Computed values

Calculations on a pair made of an As-on-N substitution and a Li-on-Ga substitution in wurtzite gallium mononitride (charge -1, spin 1/2, about C3v symmetry, nucleus: Ga with 4 N at 1.89 to 1.97 Å, 3.57 Å from the atom with the most spin, mean of 6 alike) with r2SCAN on HSE06 geometries yield a ⁶⁹Ga quadrupole coupling constant of -19.5 MHz and a ∫(ρ↑ − ρ↓) dV over the atom's Voronoi cell of -0.002 electrons.